formula & case & theory & remark & result \\
\hline
N dangling bond plus added F (two Si back-bonds) near the Si$_{3}$N$_{4}$/Al$_{0.25}$Ga$_{0.75}$N polar-face interfaces & 1.8 Å into amorphous Si$_{3}$N$_{4}$ from interface 2 (N face, (000$\bar{1}$), of Al$_{0.25}$Ga$_{0.75}$N) & HSE06 & one site in one model; one charge is only metastable; a lower structure may be missing; the passivant doesn't stay bonded at the defect; the defect moves or rebonds away from this site; a nearby site is lower; a lower state of another sort isn't counted; this method missed its lab check & transition level above valence band of Al0.25Ga0.75N (-1/-2) -0.58 eV \\
Al vacancy near the SiO$_{2}$/Al$_{0.25}$Ga$_{0.75}$N interface, polar faces of Al$_{0.25}$Ga$_{0.75}$N & interface 1 (SiO$_{2}$ against metal-polar (0001) Al$_{0.25}$Ga$_{0.75}$N), 5.8 Å into Al$_{0.25}$Ga$_{0.75}$N, bonded to 4 N & HISS & one site in one model; the defect moves or rebonds away from this site; not converged with the cell's size; an unsure charge correction; the same calculation in HSE06 missed its lab check & transition level above valence band of Al0.25Ga0.75N (+4/+3) 0.72 eV; transition level above valence band of Al0.25Ga0.75N (+3/0) 1.46 eV \\
aluminum vacancy near the Al$_{2}$O$_{3}$/Al$_{0.25}$Ga$_{0.75}$N(0001) interface & Al$_{0.25}$Ga$_{0.75}$N side of interface 1, the Ga-face (0001) of Al$_{0.25}$Ga$_{0.75}$N facing Al$_{2}$O$_{3}$, 6.0 Å in, 4 N neighbours & HISS & one site in one model; a metastable level in HSE06; the defect moves or rebonds away from this site; the same calculation in HSE06 missed its lab check & transition level above valence band of Al0.25Ga0.75N (+3/+2) 1.45 eV \\